- WCo7 (P4/mmm, tetragonal): SevenNet-l3i5 (machine-learned potential) formation enthalpy -0.04 eV/atom
- SrNiMn3O8 (R-3m, rhombohedral): DFT-r2SCAN net magnetization 0.85 μ_B/atom
- cobalt(II) iodide (P-3m1, trigonal), at 2 GPa: DFT (LDA) atomic volume 24.1 A^3/atom
- NbMo5IrPt (Pmm2, orthorhombic): revPBE density of states within about 0.2 eV of the Fermi energy 1.206 states/eV per atom
- FeCo3Se8 (R-3, rhombohedral): DFT-PBE formation enthalpy -0.29 eV/atom
- AuCdSn2 (P-3m1): PBE+D3 density of states within about 0.2 eV of the Fermi energy 0.372 states/eV per atom
- ScGa2Y3N6 (C2/m, monoclinic): DFT-r2SCAN average of the 6 shortest interatomic distances from the Y site 2.371 Å
- Pb3ZrTi2O9 (P4mm, tetragonal), +2.4% uniaxial strain along [001], other dimensions held: DFT-PBE hole effective mass (harmonic mean over directions) 0.681 m_e, energy difference ΔE with respect to the unstrained lattice 0.945 meV/atom, uniaxial tensile stress (negative in compression) 0.889 GPa
- ordered Si0.5Sn0.5 (P6_3mc, hexagonal), -0.5% biaxial strain in the (0001) plane: TPSS (remark: without LO-TO splitting) highest-frequency Γ mode without LO–TO splitting 344 1/cm
- ordered Ge1.5Si1.5N4 (C2, monoclinic): DFT-PBEsol conduction-band effective mass 0.37 m_e
- W3Ru8Al (R3m): revPBE density of states within about 0.4 eV of the Fermi energy 1.167 states/eV per atom
- TaNbC (P3m1), P3m1 order with 33% unlike pairs: DFT-PBEsol calculated E_g 0.00 eV
- HfZrTi2O8 (Pm): DFT-PBEsol unit-cell parameter a 5.260 Å, lattice parameter b 3.362 Å, unit-cell parameter c 7.427 Å, mass density 6.432 g cm⁻³, mean nearest-neighbour distance 1.977 Å, angle between the a and c axes of the conventional cell 104.1 deg
- ZnGeSe2 (R-3m, rhombohedral): DFT (LDA) density of states within about 0.2 eV of the Fermi energy 0.186 states/eV per atom, mean Fermi speed 6.234 10⁵ m/s, VRH shear modulus G 35.40 GPa, VRH-averaged elastic modulus E 92.15 GPa, elastic stiffness c11 124.7 GPa, elastic stiffness c12 53.44 GPa
- InGaSSe, free-standing 2D crystal, +2.4% uniaxial strain in its plane, at right angles to a shortest lattice vector: HSE06@PBE calculated minimum direct band gap 2.009 eV
- MgReS4 (P2/m, monoclinic): DFT-PBEsol average of the 6 shortest interatomic distances from the Mg site 2.562 Å
- BaPbO2 (Pma2, orthorhombic), +3% uniaxial strain along [100]: rev-vdW-DF2 atomic volume 20.3 A^3/atom
- Sr3SiSe (P3m1, trigonal), at 2 GPa: DFT-PBE conduction-band effective mass 0.32 m_e
- Lu5Fe2B7 (Cmmm, orthorhombic): DFT-PBE net magnetization 0.00 μ_B/atom
- TaNbMoSi6 (P2221), P2221 order with 100% unlike pairs: DFT-PBEsol atomic volume 14.0 A^3/atom
- MgInAlO4 (R3m, rhombohedral), -1% uniaxial strain along [1-100]: DFT-PBE unit-cell parameter a 3.294 Å, unit-cell parameter c 25.47 Å, mass density 4.755 g cm⁻³, mean nearest-neighbour distance 1.958 Å, shortest O–neighbor distance in the first coordination shell 1.875 Å, longest O–X distance (X = first-shell neighbor) 2.204 Å
- PbSnSeTe (R3m), -1.2% biaxial strain in the (0001) plane: PET-OMat-S (machine-learned potential) atomic volume 31.3 A^3/atom
- InGa3O6 (R3): DFT (LDA) conduction-band effective mass 0.22 m_e
- In2AsP (P-4m2): PBE+D3(BJ) atomic volume 27.1 A^3/atom